DFT results

When the (11-20) Ga2AuBa surface (space group R-3m) (film thickness 4.4 Å) is calculated with DFT (r2SCAN), the density of states within about 0.2 eV of the Fermi energy is 0.979 states/eV per atom. When Sb substituting for S in CdHg2ZnS4 (space group I-42m) (1 in 16) is calculated with DFT (r2SCAN) (remark: doubtful), the net spin magnetic moment per cell is 0.333 μB and the maximum local spin moment is 0.086 μB. We ran hybrid DFT (HSE06) on Zr2WTiTe8 (space group C2/m) (remark: doubtful: it includes the strain energy of another functional's geometry) and found that its formation energy per atom is -0.64 eV per atom. When Cu2Ag4AsPSe8 (space group C2) is calculated with DFT (r2SCAN), the average volume per atom is 23.8 Å³ per atom. When the (100) TiTl2O3 surface (space group Pnma) (film thickness 18.9 Å) is calculated with TASK, the CBM depth below vacuum is 1.21 eV. When the (10-10) facet of KBiS2 (potassium bismuth sulfide) (space group P-3m1) (film thickness 7.0 Å) is calculated with DFT (PBEsol), the CBM depth below vacuum is 3.51 eV. We ran DFT (PBEsol) on the point defect Hg_In (next to 3 In and 6 La) in In4Co2La3 (space group P3) (substituted fraction x = 1/12) and found that its density of states within about 0.4 eV of the Fermi energy is 0.826 states/eV per atom. We ran DFT (r2SCAN) on the neutral point defect V_Si (site 4 of 5) in MoSi5C6 (space group P3m1) (48-atom simulation cell, with respect to the elemental phases) and found that its defect formation energy is 6.85 eV. When PtCoFe6 (space group I4/mmm) is calculated with MS-PBEl, the density of states within about 0.4 eV of the Fermi energy is 0.516 states/eV per atom, the spin polarization P close to the Fermi level is -35.20 % and the maximum local spin moment is 2.833 μB. When Cs3Bi3S3TeSe2 (space group Cm) is calculated with DFT (r2SCAN), the G_Hill is 18.64 GPa, the isotropic Young's modulus in the Voigt–Reuss–Hill (VRH) scheme is 47.13 GPa, the CsBiSTe–CsBiSSe mixing energy (R3m endmembers as reference) is 6.205 meV atom⁻¹, the νH is 0.265, the longitudinal acoustic velocity (polycrystalline average) is 3.170 km/s and the vt (polycrystal) is 1.794 km/s. We ran hybrid DFT (HSE06) on a neutral O interstitial in CoHfF6 (space group R-3) (32-atom cell) and found that its net spin magnetic moment per cell is 14 μB and its maximum local spin moment is 3.081 μB. We ran r2SCAN+rVV10 on the (110) surface of TaMnFeSn (space group F-43m) (10.7 Å film) and found that its magnetic moment per atom is 1.19 μB/atom.